Computed values

OH adlayer on the Si-terminated WSi2(112) surface (tetragonal phase), 1.24 nm² of surface per periodic cell | optB88-vdW//rev-vdW-DF2 (remark: not checked against measurements) | mean formation energy per adsorbate (0.8 per nm², against H2O(g) and H2(g)) -1.45 eV | mean formation energy per adsorbate (2.4 per nm², against H2O(g) and H2(g)) -1.44 eV | mean formation energy per adsorbate (4.8 per nm², against H2O(g) and H2(g)) -1.42 eV
wurtzite AlN co-doped with Ca (33.3% of cation sites) and V (16.7% of cation sites), σ = 0, single SQS configuration, Al24Ca16V8N48 | DFT-LDA (remark: not checked against measurements) | lattice constant a 3.292 Å | lattice constant c 5.269 Å
aqueous half-reaction [MoOF2(OH)2]⁻ + H2O + H⁺ + e⁻ ⇌ [MoF2(OH)3(H2O)]⁻ | r2SCAN-D4/SMD//B3LYP-D4 with no outer waters (remark: the same calculation in ωB97M-V/SMD missed its lab check; the method's mean absolute error on like measurements is 0.26 V) | standard reduction potential vs SHE -0.84 V
isolated neutral I–Tl atom pair, lowest-lying state found, unrestricted orbitals | scalar-relativistic LDA (remark: unlike r2SCAN's) | net number of unpaired spins (0.45 Å apart) 2 | net number of unpaired spins (0.8 Å apart) 2
gas-phase reaction SiCl → Si + Cl | a collision-limit estimate on PBE0-D3(BJ) (remark: not checked against measurements) | log10 of an upper bound on the high-pressure rate constant in s⁻¹ (200 °C) -32.4 | log10 of an upper bound on the high-pressure rate constant in s⁻¹ (300 °C) -24.1 | log10 of an upper bound on the high-pressure rate constant in s⁻¹ (400 °C) -18.3
antipolar orthorhombic (Pbca) ZrO2 doped with 3.12 cat.% Ba, charge-compensated by oxygen vacancies on 1.56% of the O sites, coherent with the (001) plane of the polar phase at 0% biaxial strain, in its own most stable orientation, one SQS supercell (Zr31BaO63) | HSE06 on r2SCAN+rVV10 geometries (remark: not checked against measurements) | highest filled level relative to the polar Pca21 film's (aligned at the anions) -0.08 eV | lowest empty level relative to the polar Pca21 film's (aligned at the anions) -0.04 eV
the reaction CpH* → (Cp)* + H* on Al/Ni-terminated NiAl(110) | r2SCAN+rVV10//rev-vdW-DF2 (remark: not checked against measurements) | reaction energy (each species adsorbed separately) -0.38 eV
an isolated pair of neutral H and He atoms, lowest electronic state found, relative to the separate atoms | scalar-relativistic CCSD(T) (remark: not checked against measurements) | interaction energy (0.05 Å apart) 468.7 eV | interaction energy (0.07 Å apart) 306.8 eV | interaction energy (0.1 Å apart) 188.0 eV | interaction energy (0.125 Å apart) 134.5 eV | interaction energy (0.15 Å apart) 100.3 eV | interaction energy (0.2 Å apart) 60.39 eV
hydrolysis of the Ga–P bond in the GaP cluster model Ga(OH)2(H2O)-PH2 by H2O in aqueous solution, no further explicit waters, etchant at 1 mol/L, hydrolysis | LC-ωPBE-D3(BJ)/SMD//B3LYP-D4 (remark: this method missed its lab check; the metal has fewer neighbors than in many solids, so may react far more easily than its film; the metal may hold too few waters; ωB97M-V's barriers on metals are below measured ones) | Gibbs energy barrier at 25 °C (largest rise from the reactants or any minimum reached first) 74.0 kJ/mol | log10 of the Eyring rate per bond in s⁻¹ (25 °C, in pure water) -0.2
1T-PtS2 monolayer, free-standing, with adjacent upper-face and lower-face S vacancies at minimum separation and one Ti atom, at the saddle point for penetration through the sheet | r2SCAN+rVV10 | distance from the sheet's mid-plane 1.22 Å | Bader charge of Ti 1.56 e | Hirshfeld moment of Ti 0.00 μB | net spin moment 0 μB | shortest Ti-Pt distance 2.31 Å | deformation energy of the sheet 1.47 eV
(Al, H) co-doped rutile TiO2 (1 Ti-site Al and 1 interstitial H in 16 f.u.), most stable of the configurations tested, unstressed P1 structure, axes as in ideal rutile with a ≤ b | DFT-LDA (remark: not checked against measurements; the rutile cell can't hold a distortion that may lower it) | lattice constant a 4.506 Å | lattice constant b 4.592 Å | lattice constant c 2.916 Å | volume per formula unit 30.17 Å³ | largest deviation of a cell angle from 90° 0.4 degrees
gaseous Co(NO), name: nitrosylcobalt | ωB97M-V//ωB97X-D3(BJ) (remark: not checked against measurements; a ground state's spin is unsure; spin-contaminated; lacks the spin-orbit correction) | adiabatic electron affinity 1.32 eV